DFT results

Formula, Symmetry, System, Functional, Remark, Result
ErZn12, I4/mmm, "(110) surface, ending in half a plane of Zn over 2 Zn and 2 Zn", r2SCAN, -, work function Φ 4.48 eV
triclinic Li4O5W, #2, "Cl_O center, Wyckoff position 2i (0.28, 0.01, 0.25)", r2SCAN with HSE06 band edges, further charges may be stable, ε(1+/0) − Ev 3.91 eV; Ec − ε(1+/0) 1.15 eV
aluminium nitride (AlN), -, N_i-Sc_Al pair, HSE06, -, metastable ε(2-/3-) − Ev 4.03 eV; metastable Ec − ε(2-/3-) 1.57 eV
brezinaite (Cr3S4), C2/m, "(001) surface, ending in half a plane of Cr over S", r2SCAN, -, work function Φ 5.53 eV
beta-gallium monosulfide, -, V_Ga center, HSE06, further charges may be stable, ε(0/1-) − Ev 0.24 eV; Ec − ε(0/1-) 2.10 eV
olivine magnesium orthogermanate, -, "Ge_Mg center, 4c lattice site at (0.22, 0.25, 0.49) in reduced coordinates", HSE06, further charges may be stable, ε(2+/0) − Ev 3.65 eV; Ec − ε(2+/0) 1.83 eV
K3Ge(OH)S3·H2O, P-1, "S vacancy, site 2i at 0.23 0.27 0.91, in equilibrium with the phases into which the crystal would decompose", r2SCAN with HSE06 band edges, further charges may be stable, formation energy at the VBM for charge state +2 -1.81 eV; formation energy at the VBM for charge state +1 0.32 eV; formation energy at the VBM for charge state 0 1.68 eV
BaGeSiS4, P21/m, "Si vacancy, in the growth that favours it most", r2SCAN+rVV10 with HSE06 band edges, -, defect formation energy with EF halfway between the VBM and CBM 2.40 eV
tetragonal AlCuS4Zn2, #121, "N_S center, growth conditions most conducive to defect formation", r2SCAN with HSE06 band edges, further charges may be stable, defect formation energy with EF halfway between the VBM and CBM 1.90 eV
triclinic AsBiNiO5, #2, "(12-1) face, O (out of 3 O) termination above Ni, BiO, As, O, 2 O (out of 3 O) and 3 O", r2SCAN+U, -, empty surface state depth below EC 0.82 eV; direction-averaged surface stress (tensile positive) 0.9 N/m
rhombohedral CuGePS, #160, "Cu_Ge center, growth conditions most conducive to defect formation", r2SCAN with HSE06 band edges, further charges may be stable, defect formation energy with EF halfway between the VBM and CBM 1.22 eV
orthorhombic ordered Ba1.5Ca0.5Si, #72, "(010) face, Ba termination above Si, from the bulk band edges", HSE06, -, VBM depth below vacuum 1.92 eV
δ1-lithium zinc orthophosphate, -, "(010) face, O termination above LiZnPO2, from the bulk band edges", HSE06, -, VBM depth below vacuum 8.73 eV
baddeleyite-type hafnium dioxide, -, S_O-N_O pair, HSE06, N_O–S_O(+7) has rearranged away from the named sites; N_O–S_O(+7) may not be converged; the host may rearrange around N_O(+6); N_O(+6) may not be converged; S_O(+8) may not be converged; a level of N_O–S_O may be missing, "association energy (Fermi level at the host's own trapped hole's level, isolated defects minus complex) -2.99 eV"
Y0.5Dy1.5O3, Ia-3, random alloy, r2SCAN, -, formation energy per atom -3.90 eV/atom
orthorhombic Er2HfS5, #62, "S_i center, growth conditions most conducive to defect formation", r2SCAN with HSE06 band edges, further charges may be stable, formation energy at the VBM for charge state +2 1.05 eV; formation energy at the VBM for charge state +1 1.91 eV; formation energy at the VBM for charge state 0 2.19 eV; formation energy at the VBM for charge state -2 6.04 eV
triclinic P2PtSi3, #1, "H_i center, growth conditions most conducive to defect formation", r2SCAN with HSE06 band edges, further charges may be stable, defect formation energy with EF halfway between the VBM and CBM 1.38 eV
zinc aluminate spinel, #227, Er_Zn center, r2SCAN with HSE06 band edges, 4f levels left out, ε(1+/0) − Ev 5.92 eV; Ec − ε(1+/0) 0.07 eV
tetragonal BaCoLa2S5, #140, "(102) face, La termination above S, from the bulk band edges", r2SCAN, -, VBM depth below vacuum 4.84 eV
tetragonal AlFe3Si2, #123, "(001) face, half a plane of Si termination above Fe", r2SCAN, -, work function Φ 4.69 eV
monoclinic Ba5O6Sr, #12, Ni_Sr center, r2SCAN with HSE06 band edges, -, number of unpaired electrons per defect of charge +2 2; number of unpaired electrons per defect of charge +1 3; number of unpaired electrons per defect of charge 0 2; number of unpaired electrons per defect of charge -1 1; number of unpaired electrons per defect of charge -2 0.00
double perovskite NiO6Sr2Te, #12, "(20-1) face, half a plane of Ni termination above SrO2, from the bulk band edges", r2SCAN+U, -, VBM depth below vacuum 5.32 eV
tetragonal zinc gallium sulfide (ZnGa2S4), #111, "V_Ga center, growth conditions most conducive to defect formation", r2SCAN with HSE06 band edges, further charges may be stable, defect formation energy with EF halfway between the VBM and CBM 2.23 eV
hexagonal CaGaGe, #194, "calcium diffusion via vacancies, path: the easiest", r2SCAN on a learned potential's paths, -, migration energy barrier 1.79 eV